* Rb10K9In(N3)20 [P1]: r2SCAN+rVV10 hole self-trapping energy 1.25 eV, depth of the self-trapped hole's level 2.60 eV
* HK2S4SbZn [P-1, triclinic], neutral Va(Zn): r²SCAN change of the net moment by a vacancy 0.00 μB
* CsS2Se3Ta2TeW [Amm2, orthorhombic]: r²SCAN volume 28.2 Å³ per atom
* Ca3Pd2RhSr3 [Pnma, orthorhombic]: r²SCAN energy of formation -0.42 eV per atom
* AlCaO6TiY [Pc, monoclinic], (0 1 0) face: r²SCAN ionization potential 6.45 eV
* B4Nb3PtRu [Pmmn, orthorhombic], (0 0 1) face: PBEsol surface energy 2.53 J/m²
* GeLi4Mg2S8Si3Te4 [P1, triclinic]: r²SCAN density 3.10 g/cm³, energy above competing phases 65 meV/atom, cohesive energy 3.67 eV/atom
* AuCd16Ge8P31Si8 [P1, triclinic], (1 0 1) face: r²SCAN surface energy 0.75 J/m²
* Ag18AuHg3In6 [C2/m]: r²SCAN energy of formation -0.03 eV per atom
* RaCu2TiS4 [P2221]: r2SCAN+rVV10 calculated band gap 1.56 eV
* NiRh3 [Pmmn, orthorhombic]: r²SCAN volume 13.2 Å³ per atom
* AcAsMgO6Sr [P4_2/mmc, tetragonal]: HSE06 calculated band gap 4.74 eV